First-principles data

- amorphous HfO2 with 6.7 OH per nm², MoCl5 adsorbed on a full inhibitor layer of aniline (bound by aniline + OH* → C6H6N* + H2O; 4.2 per nm²), less one molecule per cell,, 1.19 nm² cell: r2SCAN+rVV10 (remark: one patch of a glass that a learned potential made) shortest adsorbate–surface Cl–Hf distance (Cl of the adsorbate, Hf of the surface) 2.66 angstrom, shortest adsorbate–surface Mo–O distance (Mo of the adsorbate, O of the surface) 2.14 angstrom, height of the precursor Mo atom above the topmost heavy atom of the undisturbed layer -3.7 angstrom, net Bader charge of the adsorbed molecule -0.93 e